DFT results

Pt2Si [I4/mmm], +0.5% uniaxial strain along [001] by DFT (PBE) -> frequency of the lowest Γ-point optical mode (negative values denote imaginary frequencies) 126.0 cm-1